DFT results

Experimentally, Mn2O3 (bixbyite, Ia-3) has a formation enthalpy of -959 kJ/mol (298 K). Calculations on manganese oxide (Mn2O3) (No. 14) with r2SCAN+U+rVV10 yield a formation energy of -1.95 eV/atom.
Calculations on B1 F5 H3 P1 (No. 146) with r2SCAN+D4 yield a formation energy of -1.92 eV/atom.
Experimentally, AgOCN (P21/m) has a formation enthalpy of -21.2 kcal/mol (cyanate, single crystal). With r²SCAN, we obtain for AgOCN (P21/m) a formation energy of -0.28 eV/atom.
In the lab, Ca3N2 (hexagonal) shows a formation enthalpy of -432 kJ/mol. Calculations on Ca3N2 (P-3m1) with r²SCAN yield a formation energy of -0.87 eV/atom.
Calculations on K2SnTe5 (I4/mcm) with r²SCAN yield a formation energy of -0.65 eV/atom.
With r2SCAN+rVV10, we obtain for antiperovskite Mn3NiN (Pm-3m) a formation energy of -0.39 eV/atom.
Calculations on Cl9 P1 S1 (No. 143) with r2SCAN+D4 yield a formation energy of -0.48 eV/atom.
Experiment gives NaH (Fm-3m) a formation enthalpy of -56 kJ/mol (298 K, calorimetry). With GGA-PBE, we obtain for sodium hydride (NaH) (No. 216) a formation energy of -0.15 eV/atom.
Calculations on gadolinium gold germanide (GdAuGe) (No. 186) with r²SCAN yield a formation energy of -0.88 eV/atom.
With r²SCAN, we obtain for PuNbO4 (C2/c) a formation energy of -3.27 eV/atom.
With GGA-PBE, we obtain for calcium gallium nitride (CaGaN) (No. 129) a formation energy of -0.71 eV/atom.
With r²SCAN, we obtain for O5 Pb2 Se1 (No. 12) a formation energy of -1.12 eV/atom.
With r²SCAN, we obtain for scandium carbide (ScC6) (No. 166) a formation energy of 0.00 eV/atom.
With GGA-PBE, we obtain for Al3 N2 O3 Sc1 (No. 160) a formation energy of -2.39 eV/atom.
Calculations on thallium lutetium zirconium sulfide (TlLuZr3S8) (No. 164) with r2SCAN+rVV10 yield a formation energy of -1.73 eV/atom.
When B2 O3 (phase not stated) is measured, the formation enthalpy is -1272.8 kJ/mol (298 K, crystalline). Calculations on B2 O3 (No. 5) with r2SCAN+rVV10 yield a formation energy of -2.53 eV/atom.
In experiments on K2 O6 S2 (K1_1 type, P321), the formation enthalpy is -1736.7 kJ/mol (298 K). With GGA-PBE, we obtain for K2 O6 S2 (No. 186) a formation energy of -1.63 eV/atom.
Calculations on CaLuMn4Si4 (P4/mmm) with r²SCAN yield a formation energy of -0.53 eV/atom.
Calculations on lutetium uranium oxide (LuUO4) (No. 140) with r²SCAN yield a formation energy of -3.77 eV/atom.
Calculations on lithium calcium silicide (LiCa2Si3) (No. 69) with GGA-PBE yield a formation energy of -0.44 eV/atom.
With r2SCAN+U+rVV10, we obtain for lead manganese oxide (PbMn2O4) (No. 20) a formation energy of -1.75 eV/atom.
With r²SCAN, we obtain for calcium nickel silicide (CaNi2Si2) (No. 129) a formation energy of -0.63 eV/atom.
With GGA-PBE, we obtain for Li3Ca4Ag intermetallic (No. 229) a formation energy of -0.07 eV/atom.
With r2SCAN+rVV10, we obtain for F3 Mn1 O1 (No. 136) a formation energy of -2.02 eV/atom.